[PBEsol+DMFT] tetragonal TiMnSb in P4/nmm, No. 129, +1.12% [001]/[100] shear strain: max. long-lived d moment (PM state) = 0.307 μB, largest instantaneous d-electron local moment = 1.966 μB, mass enhancement m*/m = 1.376
[PBEsol+DMFT] VNbCN in C2/m, at 9 GPa: max. long-lived d moment (PM state) = 0.159 μB, largest instantaneous d-electron local moment = 1.766 μB, mass enhancement m*/m = 1.234
[PBEsol+DMFT] TaMnNiRh in I-4m2, -0.75% uniaxial strain along [001]: max. long-lived d moment (PM state) = 2.614 μB, largest instantaneous d-electron local moment = 3.021 μB
[PBEsol+DMFT] monoclinic FeBr2 in C2/m, No. 12 (remark: not the ground state): max. long-lived d moment (PM state) = 3.879 μB, largest instantaneous d-electron local moment = 3.895 μB
[PBEsol+DMFT] trigonal SrNiSO6 in P312, No. 149: max. long-lived d moment (PM state) = 0.017 μB, largest instantaneous d-electron local moment = 1.173 μB
[PBEsol+DMFT] CuFePb in P4/nmm, on the lattice of CuFeSb: max. long-lived d moment (PM state) = 1.913 μB, largest instantaneous d-electron local moment = 2.360 μB
[PBEsol+DMFT] orthorhombic Ta6WMo in Fmmm, No. 69: max. long-lived d moment (PM state) = 0.104 μB, largest instantaneous d-electron local moment = 1.722 μB, mass enhancement m*/m = 1.015
[PBEsol+DMFT] HfTiCoIn in P4mm, +2% uniaxial strain along [110], other dimensions held: max. long-lived d moment (PM state) = 0.437 μB, largest instantaneous d-electron local moment = 1.647 μB, mass enhancement m*/m = 1.359
[PBEsol+DMFT] orthorhombic HfTi2B4 in Immm, No. 71: max. long-lived d moment (PM state) = 0.078 μB, largest instantaneous d-electron local moment = 1.568 μB, mass enhancement m*/m = 1.102
[PBEsol+DMFT] tetragonal MnNiSn4 in P4/mmm, No. 123 (remark: not the ground state): max. long-lived d moment (PM state) = 3.284 μB, largest instantaneous d-electron local moment = 3.464 μB
[PBEsol+DMFT] WMo2IrO8 in P2/m: max. long-lived d moment (PM state) = 0.491 μB, largest instantaneous d-electron local moment = 1.707 μB, mass enhancement m*/m = 1.510
[PBEsol+DMFT] tetragonal Ti5Co4Ag in P4/mmm, No. 123: max. long-lived d moment (PM state) = 0.414 μB, largest instantaneous d-electron local moment = 1.688 μB, mass enhancement m*/m = 1.516
[PBEsol+DMFT] cubic LiTiRhSn in F-43m, No. 216: max. long-lived d moment (PM state) = 0.016 μB, largest instantaneous d-electron local moment = 1.630 μB
[PBEsol+DMFT] monoclinic CuPtCo2O4 in P2/c, No. 13: max. long-lived d moment (PM state) = 0.038 μB, largest instantaneous d-electron local moment = 1.047 μB, mass enhancement m*/m = 1.033
[PBEsol+DMFT] trigonal TaFe2P2 in P-3m1, No. 164: max. long-lived d moment (PM state) = 0.294 μB, largest instantaneous d-electron local moment = 1.675 μB, mass enhancement m*/m = 1.300
[PBEsol+DMFT] orthorhombic VSe3 in Cmcm, No. 63, at 1 GPa: max. long-lived d moment (PM state) = 0.135 μB, largest instantaneous d-electron local moment = 1.808 μB, mass enhancement m*/m = 1.110